Simulation summary

[r2SCAN on PBEsol geometries] MoSi2 (I4/mmm), randomly placed Si atoms on Mo sites, 3.2 per 100 lattice sites, or 10% of the Mo sites: density of states at the Fermi level = 0.21 states/(eV atom)
[DFT-r2SCAN] cubic elemental silver (Fm-3m), free-standing 0.87 nm diameter [100] nanowire, 14 atoms per period: density of states at the Fermi level = 0.448 states/(eV atom)